First-principles data

| Formula | Space group | Theory | Remark | Mixing enthalpy with respect to Fm-3m NaI and Fm-3m LiI [meV atom⁻¹] |
|---|---|---|---|---|
| cubic ordered Na0.75Li0.25I | Pm-3m | LDA (VWN) | doubtful: it includes the strain energy of another functional's geometry | 15.72 |
| cubic ordered Na0.25Li0.75I | Pm-3m | r²SCAN | - | 17.00 |